Crystal; Symmetry; System; Method; Electron affinity [eV]
PtTeSe4; C2/m; 2D form, number of layers: 3; r²SCAN+D3(BJ); 4.94